Simulation summary

At the r2SCAN level, TaNi5Pt6 (Cmmm) shows a sizes of spin moments (with spin-orbit coupling, Pt) of 0.18 μB and a net spin moment (with spin-orbit coupling) of 4.47 μB per formula unit. According to r²SCAN+rVV10, silver telluride (Ag₂Te₃) (Immm) has a nearest neighbours (Ag–Te) of 2.76 Å. According to r²SCAN shifted to the HSE06 gap, Rb₅(HF₂)F₄·2H₂O (Pccn) has an onset of direct absorption at 1 per μm of 7.91 eV, a computed onset above band gap of 0.38 eV, an onset of direct absorption at 10 per μm of 9.19 eV, a direct absorption at 589 nm of 0.00 per μm and an efficiency of an ideal solar cell 0.5 μm thick by direct absorption of 0.0 %. At the r²SCAN shifted to the HSE06 gap + spin-orbit coupling level, K4Pa3TaN8 (R-3m) shows a refractive index at 589 nm (across c) of 2.77 and a refractive index at 589 nm (along c) of 2.21. According to r²SCAN + spin-orbit coupling, MnNi12Sb3 (P4/mmm) has a spin magnetisation of 0.39 T. According to r2SCAN, cadmium palladium plutonium oxide (Cd₂PdPuO₆) (C2/m) has a hole mass (along b) of 1.7 m_e, a hole mass (at 4° from c) of 4.2 m_e and a hole mass (at 4° from the normal to the bc plane) of 29 m_e. According to r2SCAN, YScO₂Te (P2₁/m) has an electron density of states mass of 1.2 m_e, an effective density of conduction states at 300 K of 3.4e+19 per cm³, a distance to the next conduction band of 0.00 eV, a hole mass of 0.54 m_e, a hole density of states mass of 1.4 m_e and an effective density of valence states at 300 K of 4.2e+19 per cm³. At the r²SCAN+U+rVV10 level, YFe2I8 (C2/m) shows a field gradient Vzz (Y) of -10.3 ×10²¹ V/m², a field gradient's asymmetry (Y) of 0.11, a field gradient Vzz (Fe) of 9.49 ×10²¹ V/m² and a field gradient's asymmetry (Fe) of 0.30.